First-principles data

When an interstitial H defect in the near-interface region of a HfO2/SiO2/Si0.75Ge0.25(001) stack with the Si0.75Ge0.25 strained to match Si (0.7 Å into the amorphous SiO2 from interface 4, the lower (001) face of Si0.75Ge0.25 against SiO2, bonded to 1 O at charge +1, bonded to 1 Si at charge -1) is calculated with r2SCAN (remark: one site in one model; one charge is only metastable; not converged with the cell's size; its depth differs with its charge; the same calculation in HSE06 missed its lab check), the transition level above valence band of Si0.75Ge0.25 (+1/-1) is -0.12 eV.
When interstitial H near the interface of SiO2 on Si0.75Ge0.25(110) strained to Si (5.2 Å into the amorphous SiO2 from interface 2, bonded to 1 O at charge +1, bonded to 1 Si at charge -1) is calculated with HSE06 (remark: one site in one model; a metastable level; its depth differs with its charge; this method missed its lab check), the transition level above valence band of Si0.75Ge0.25 (0/-1) is 0.35 eV, the transition level below conduction band of Si0.75Ge0.25 (0/-1) is 0.54 eV, the transition level above valence band of amorphous SiO2 (0/-1) is 4.21 eV and the transition level below conduction band of amorphous SiO2 (0/-1) is 3.26 eV.
When a Si vacancy near the heterointerface of Si0.75Ge0.25 coherently grown on Si(001) (Δz = 2.0 Å into Si from interface 1, site with coordination 4 (all Si)) is calculated with TASK (remark: one site in one model; a nearby site is lower; a lower state of another sort isn't counted; the same calculation in HSE06 missed its lab check), the transition level above valence band of Si0.75Ge0.25 (0/-1) is 0.35 eV and the transition level above valence band of Si0.75Ge0.25 (-1/-2) is 0.40 eV.